With r²SCAN, we obtain for Pr$_{15}$ScI$_{16}$O$_{80}$ (C2, #5) an atomic volume of 14.7 Å^3/atom. Calculations on MgV$_{4}$O$_{8}$ (Imm2, #44) with r²SCAN+U yield a bulk modulus K of 132 GPa. With r²SCAN+rVV10, we obtain for the (11-20) surface of Cs6SI4 (R-3c) an E$_{vac}$ − E$_{VBM}$ of 3.74 eV. With HSE06 with spin-orbit coupling where it matters, at 300 K, we obtain for Ag$_{2}$HgSiTe$_{4}$ (I$\bar{4}$2m, #121) a HSE06 hole DOS mass of 0.36 m0. With r²SCAN, against HSE06's band edges, we obtain for Cu on Bi's site in SmBi2O4Br (P4/mmm) (remark: 4f levels left out) an acceptor level position above E$_{v}$ of 1.00 eV and a min(E$_{T}$ − E$_{V}$, E$_{C}$ − E$_{T}$) for the deepest defect level of 1.00 eV. Calculations on interstitial C in wurtzite CdS (P63mc) with the study of a defect in DD-RSH-CAM (with r²SCAN+rVV10's lattice and size correction) yield an E$_{C}$ − E$_{D}$ (DD-RSH-CAM) of 0.77 eV, an E$_{A}$ − E$_{VBM}$ of the defect (DD-RSH-CAM) of 2.71 eV and a min(E$_{T}$ − E$_{V}$, E$_{C}$ − E$_{T}$) for the deepest defect level in DD-RSH-CAM of 1.24 eV. Calculations on the (103) surface plane of ReAlGe (I4mm, #107) with r²SCAN (remark: may be polar) yield an E$_{surf}$ of 2.31 J m⁻². With r²SCAN, we obtain for Ba at infinite dilution in YZr$_{5}$N$_{4}$ (C2/m, #12) a ΔH$_{sol}$(Ba) of 2.88 eV, an enthalpy of solution of Ba at saturation of 2.88 eV and a Ba impurity relaxation volume Ω$_{rel}$ of 9.2 Å³. Calculations on Ca$_{4}$Ta$_{6}$O$_{19}$ (I23, #197) with r²SCAN+rVV10 yield a computed energy gap of 3.29 eV. Calculations on HfTaAlC (P$\bar{6}$m2, #187) with LDA yield a mass per unit volume of 11.24 g/cm3 and a D(E$_{F}$) of 0.32 per eV per atom. With r²SCAN+U, we obtain for Fe$_{5}$Cr(PO$_{4}$)$_{6}$ (P1, #1) a modulus of rigidity of 58 GPa and a Young's modulus E of 150 GPa. With r²SCAN, we obtain for the (114) surface plane of Sr$_{3}$Cu$_{4}$Ge$_{4}$ (Immm, #71) a workfunction of 3.53 eV. Calculations on CaMgS$_{2}$ (R$\bar{3}$m, #166) with HSE yield a computed energy gap of 3.76 eV. Measurements on Si2ON2 (sinoite, Cmc21) find a density of 2.84 g/cm³ (calculated density). Calculations on Si2ON2 (Cmc21) (no spin) with r²SCAN yield a mass per unit volume of 2.81 g/cm3 and an energy of cohesion of 6.17 eV per atom. With r²SCAN+rVV10, we obtain for La2Al2Ge (Cmcm) (temperature: 300) (remark: without scattering by electrons or spins; metallic, and in good metals electrons carry most of the heat; the lattice part leaves out scattering by electrons, so may be too high) a lattice thermal conductivity along the most conductive direction at 300 K (BTE, r2SCAN) of 5.92 W m-1 K-1, an isotropic average of the lattice thermal conductivity tensor at 300 K without isotopic disorder (phonon Boltzmann equation, r2SCAN meta-GGA) of 4.71 W m-1 K-1, a κ$_{L}$ along a at 300 K (BTE, r2SCAN) of 4.86 W m-1 K-1, a lattice thermal conductivity along the b axis at 300 K (BTE, r2SCAN) of 3.20 W m-1 K-1 and a κ$_{ph}$ ∥ c (300 K, BTE, r2SCAN) of 5.92 W m-1 K-1. With r²SCAN+rVV10, we obtain for the (121) surface plane of Zn$_{2}$SnGeAs$_{4}$ (I$\bar{4}$, #82) an E$_{surf}$ of 0.86 J m⁻². Calculations on NaCuIn$_{4}$ (Cmcm, #63) with r²SCAN yield a mass per unit volume of 6.56 g/cm3, an energy relative to competing phases of 15 meV/atom, an energy of cohesion of 2.57 eV per atom and a D(E$_{F}$) of 0.30 per eV per atom. With r²SCAN, we obtain for the neutral Sb vacancy in Ti$_{4}$Rh$_{4}$SnSb$_{3}$ (P$\bar{4}$3m, #215) a vacancy-induced Δμ$_{tot}$ of 0.00 μB. Calculations on SnO(SO$_{4}$) (C2/c, #15) with HSE yield a computed lowest direct bandgap of 4.97 eV. Calculations on Ca$_{3}$In$_{2}$O$_{6}$ (I4/mmm, #139) with HSE yield an atomic volume of 14.5 Å^3/atom. With r²SCAN, we obtain for the (103) surface plane of ZrCoCu (Imma, #74) an E$_{surf}$ of 1.98 J m⁻². Calculations on Zr$_{6}$NiGa$_{2}$ (P$\bar{6}$2m, #189) with r²SCAN yield an average energy of a set of vacancies of 2.04 eV. Calculations on AuTa$_{2}$S$_{4}$ (Imm2, #44) with r²SCAN yield a bulk modulus K of 74 GPa. With r²SCAN, we obtain for Na$_{2}$CdSiO$_{4}$ (Pc, #7) a magnetic moment of 0.00 μB per atom. Calculations on Sc$_{3}$MoO$_{6}$ (Ia$\bar{3}$, #206) with r²SCAN+U yield a magnetic moment of 0.00 μB per atom. Calculations on a neutral C vacancy in Ta2NbC2 (C2/c) with r²SCAN with the RPA's correction yield a RPA-corrected vacancy formation energy of the most electronegative element of 2.35 eV. Calculations on SrPdGe$_{3}$ (I4mm, #107) with r²SCAN yield an atomic volume of 20.6 Å^3/atom. Calculations on the (211) surface plane of InGa$_{16}$Al$_{15}$As$_{32}$ (I$\bar{4}$2m, #121) with r²SCAN yield an E$_{surf}$ of 0.94 J m⁻². Calculations on Rb$_{2}$AgNbTe$_{4}$ (Fddd, #70) with r²SCAN+rVV10 yield a magnetic moment of 0.00 μB per atom. Calculations on Yb3B5O12 (Pmna) with HSE yield an E$_{f}$ of -2.93 eV per atom. With HSE06, as a correction to r²SCAN, we obtain for the (010) surface plane of Sn$_{2}$Ta$_{2}$O$_{7}$ (Cmc2$_{1}$, #36) (atoms: as cut) an ionization energy I from DFT-HSE06 of 5.43 eV and an EA (HSE06) of 2.59 eV. With r²SCAN, we obtain for B2 RhAl (Pm-3m) an atomic volume of 13.2 Å^3/atom.